At the RPBE//rev-vdW-DF2 level, CH2OH adsorbed on Mo(321) precovered with 3.0 (CH3)3CN per nm² (1.67 nm² cell) (remark: the same calculation in rev-vdW-DF2 missed its lab check on clean surfaces; the layer has a lower arrangement that the search missed; the search may have missed a lower arrangement of the layer) shows a formation energy (against CH4(g), H2O(g) and H2(g)) of 1.41 eV.
At the rev-vdW-DF2 level, the transition state for diffusion of O into the Si/Ti-terminated TiSi(210) surface (axes b < c < a, the most weakly bound atom of an adsorbed layer of 5.1 O atoms/nm² (5 per cell), with the others left on the surface, between its most stable site up to 2.15 Å deep and that 2.15 to 4.3 Å deep) shows a largest displacement of a host atom (in the cell, from all its O atoms together) of 0.48 Å and a strain energy of the host lattice (in the cell, from all its O atoms together) of 2.25 eV.
According to r2SCAN with semicore states, an O atom (bonded to 4 In at 2.19 to 2.24 Å) in a-InGaZnO (In:Ga:Zn = 3:2:1) (quenched structure 7, no defects) (remark: such values missed their lab check; a learned potential made the glass) has a quadrupole coupling C_Q of ¹⁷O of 2.35 MHz.
At the r2SCAN molecular dynamics level, a primary Al recoil in aluminum arsenide (space group F-43m, cubic) (144-atom simulation box at 0 K, 4 bonded As neighbours, impulse along [-1 1 0.2] at 43° to the direction towards one of them, Al atom 4.0 Å forward along the recoil axis and 0.6 Å off it) (remark: not checked against measurements; from the kinematics of one head-on collision with a free atom) shows a minimum Xe ion energy to give the threshold recoil (for any lasting damage) of 18.4 eV and a minimum electron energy to give the threshold recoil (for any lasting damage) of 115 keV.